DFT results

* Sc2VO5 (Cmc21), (001) surface: r2SCAN+rVV10 (remark: may be polar) surface energy 1.09 J/m^2
* Sc₂WRu₅B₂ (#127), (310) face: r²SCAN surface energy 2.72 J/m^2
* W₁₃Re₁₂Ga₄ (#217), (100) face: r²SCAN surface energy 2.47 J/m^2
* CaRe2O8 (I-4), (121) surface: r²SCAN (remark: perhaps lowered by a distortion) surface energy 0.29 J/m^2
* FeCo₂B (#62), (110) face: r²SCAN surface energy 2.51 J/m^2
* Mn8Pt7Be (I4/mmm), (111) surface: r²SCAN surface energy 1.64 J/m^2
* InVO₄ (#63), (011) face: r2SCAN+rVV10 surface energy 0.88 J/m^2
* TaVO₅ (#62), (011) face: r²SCAN surface energy 0.69 J/m^2
* Ba₅Au₆ (#65), (111) face: r²SCAN surface energy 0.48 J/m^2
* majindeite (Mg₂Mo₃O₈), (0001) face: r²SCAN (remark: may be polar) surface energy 1.33 J/m^2
* W3Cu2SiC (Fd-3m), (110) surface: r²SCAN surface energy 3.03 J/m^2
* Fr₂SrF₄ (#55), (100) face: r2SCAN+rVV10 surface energy 0.39 J/m^2
* Ni₁₄Pd₂B (#139), (112) face: r²SCAN surface energy 2.11 J/m^2
* Ge₁₂Si₁₂O₄₇Se (#1), (011) face: r²SCAN surface energy 0.97 J/m^2
* Na₇Mg₈CdOF₂₃ (#6), (010) face: r²SCAN surface energy 0.65 J/m^2
* WCo₂Rh (#63), (110) face: r²SCAN surface energy 2.43 J/m^2
* AlBN₂ (#33), (100) face: r²SCAN surface energy 1.75 J/m^2
* Zr₁₁Ge₅O₃₂ (#81), (101) face: r²SCAN surface energy 1.39 J/m^2
* Mo₃B₂ (#127), (110) face: r²SCAN surface energy 3.20 J/m^2
* Ta₃WNi₂ (#42), (011) face, NSP calculation: r²SCAN surface energy 3.13 J/m^2
* Mg6Zn5Ga2Sb2O18F2 (I-4), (101) surface: r²SCAN (remark: may be polar) surface energy 1.61 J/m^2
* RbZr₂O₂N (#194), (0001) face: r²SCAN surface energy 0.26 J/m^2
* Ti₃N₂S (#194), (202̄1) face: r²SCAN surface energy 1.54 J/m^2
* LuCuSe₂ (#156), (011̄3) face: r²SCAN surface energy 0.47 J/m^2